Compound, Case, Theory, Remark, Core-level In 3d binding-energy shift (relative to its element's mean in the defect-free film) [eV]
In-Ga-O in the amorphous phase (In:Ga at. ratio 3:1), "In atom (neighbours O at 2.12, 2.19, 2.21, 2.22 and 2.41 Å; H at 1.85 Å; nearest metal In at 3.03 Å; 1.85 Å from the defect) at an O vacancy holding one H (charge -1; as H on metal; the missing O was bonded to 3 In and 1 Ga; nearest metals In at 2.1 Å, In at 2.2 Å, Ga at 2.5 Å, In at 2.7 Å and In at 3.6 Å)", r2SCAN ΔSCF, "not checked against measurements; a learned potential made the glass; it may ionize in a larger cell; metals trap two of the electrons, and in HSE06 such forms are almost never as stable as charge +1; without the cell's charged background, about 0.2 eV higher per unit of positive charge", 0.27
In-Zn-O in the amorphous phase (In:Zn at. ratio 1:2), "In atom (with a share of the trapped electrons; neighbours O at 2.07, 2.12, 2.21 and 2.25 Å; nearest metal Zn at 2.87 Å; 2.32 Å from the defect) at an O vacancy holding one H (charge -1; as H on metal; the missing O was bonded to 3 In and 1 Zn; nearest metals In at 2.2 Å, In at 2.2 Å, Zn at 2.3 Å, In at 2.3 Å and In at 3.1 Å)", HSE06 ΔSCF on r2SCAN geometries, "not checked against measurements; a learned potential made the glass; it may ionize in a larger cell; metals trap two of the electrons, and in HSE06 such forms are almost never as stable as charge +1; without the cell's charged background, about 0.2 eV higher per unit of positive charge", -0.68
amorphous indium gallium zinc oxide with an atomic ratio of In:Ga:Zn = 3:1:1, "In atom (neighbours O at 2.12, 2.17, 2.17, 2.21 and 2.36 Å; H at 1.92 Å; nearest metal In at 3.14 Å; 1.92 Å from the defect) at an O vacancy holding one H (charge +1; as H on metal; the missing O was bonded to 3 In and 1 Zn; nearest metals In at 2.1 Å, In at 2.2 Å, Zn at 2.6 Å, In at 2.7 Å and Zn at 2.9 Å)", r2SCAN ΔSCF, "not checked against measurements; a learned potential made the glass; without the cell's charged background, about 0.2 eV higher per unit of positive charge", 0.08
In-Zn-O in the amorphous phase (In:Zn at. ratio 1:1), "In atom (neighbours O at 2.04, 2.08, 2.09 and 2.16 Å; nearest metal Zn at 3.06 Å; 2.76 Å from the defect) at interstitial H (charge +1; as a hydroxyl; nearest metals In at 2.6 Å, In at 2.6 Å, In at 2.8 Å, Zn at 2.9 Å and Zn at 3.1 Å)", HSE06 ΔSCF on r2SCAN geometries, "not checked against measurements; a learned potential made the glass; without the cell's charged background, about 0.2 eV higher per unit of positive charge", 0.50
amorphous indium gallium zinc oxide with an atomic ratio of In:Ga:Zn = 10:1:1, "In atom (neighbours O at 1.99, 2.05, 2.06 and 2.07 Å; nearest metal Zn at 3.15 Å; 2.17 Å from the defect) at an O vacancy (charge +2; the missing O was bonded to 4 In; nearest metals In at 2.0 Å, In at 2.2 Å, In at 2.3 Å, In at 2.3 Å and Ga at 3.4 Å)", LAK ΔSCF on r2SCAN geometries, "not checked against measurements; a learned potential made the glass; without the cell's charged background, about 0.2 eV higher per unit of positive charge", 0.07
amorphous In₂O₃ (a-In₂O₃), "In atom (with a share of the trapped electrons; neighbours O at 2.08, 2.22 and 2.26 Å; nearest metal In at 2.93 Å; 3.18 Å from the defect) at interstitial H (charge -1; as a hydroxyl; nearest metals In at 2.4 Å, In at 2.6 Å, In at 2.6 Å, In at 2.9 Å and In at 2.9 Å)", r2SCAN ΔSCF, "not checked against measurements; a learned potential made the glass; it may ionize in a larger cell; metals trap two of the electrons, and in HSE06 such forms are almost never as stable as charge +1; includes a lasting rearrangement of the glass; without the cell's charged background, about 0.2 eV higher per unit of positive charge", -0.29
In-Ga-O in the amorphous phase (In:Ga at. ratio 1:2), "In atom (with a share of the trapped electrons; neighbours O at 2.12, 2.14, 2.14, 2.15 and 2.40 Å; nearest metal Ga at 2.68 Å; 2.22 Å from the defect) at an O vacancy (charge 0; the missing O was bonded to 1 In and 2 Ga; nearest metals Ga at 1.2 Å, In at 2.2 Å, Ga at 2.6 Å, Ga at 2.8 Å and Ga at 3.5 Å)", LAK ΔSCF on r2SCAN geometries, not checked against measurements; a learned potential made the glass, -0.94
In-Zn-O in the amorphous phase (In:Zn at. ratio 2:1), "In atom (with a share of the trapped electrons; neighbours O at 2.11, 2.13, 2.13 and 2.23 Å; nearest metal In at 3.07 Å; 2.0 Å from the defect) at an O vacancy (charge 0; the missing O was bonded to 3 In; nearest metals In at 1.6 Å, In at 2.0 Å, In at 2.1 Å, Zn at 3.6 Å and Zn at 3.6 Å)", HSE06 ΔSCF on r2SCAN geometries, not checked against measurements; a learned potential made the glass, -0.05